We ran r2SCAN on the cubic ScAuSi(110) surface (space group #216) and found that its E_surf is 1.0 J/m².

We ran PBEsol on the (100) surface of Rh5Si3 (space group Pbam) and found that its E_surf is 2.2 J/m².